Computed values

| formula | symmetry | system | method | remark | result |
|---|---|---|---|---|---|
| 2H-CrS₂ | - | neutral chromium-site vacancy (VCr), 24-atom cell | PBEsol+DMFT | - | largest lasting moment of a d shell in the paramagnet 0.763 μB; largest instantaneous moment of a d shell 2.041 μB |
| NaPoSeS | F222 | - | PBEsol | doubtful: the k-mesh, or the interpolation on it, may be too coarse | lattice constant a 8.291 Å; lattice constant b 8.305 Å |
| monoclinic VAlO₃ | P2₁/m, No. 11 | (0 1 0) surface, 12.2 Å film | HSE06 | not the ground state | ionization energy 5.3 eV |
| monoclinic Ru₃CuNiAl₅ | Pm, No. 6 | - | PET-OMat-S (machine-learned potential) | - | volume 13 Å³ per atom |
| orthorhombic Ca₂BiAsO₆ | Cmc2₁, No. 36 | antimony at the bismuth position (SbBi), 1 in 4 | MS-B86bl | doubtful: it includes the strain energy of another functional's geometry | substitution energy -0.4 eV |
| Ta2NbCo9 | R-3m | (0001) surface, 12.3 Å film | HSE06 | - | computed band gap 0.0 eV |
| In2Ga2As3Sb | Pmm2 | neutral Sb-on-Ga antisite (next to 2 As and 2 Sb), 32-atom cell | r2SCAN | - | mean outward shift of the defect site's first shell of neighbours 0.208 Å; largest shift of a host atom 0.431 Å |
| rhombohedral Nb₇Rh₆ | R3̄m, No. 166 | - | r2SCAN+SOC | - | density of states within about 0.4 eV of the Fermi level 0.855 states/eV per atom |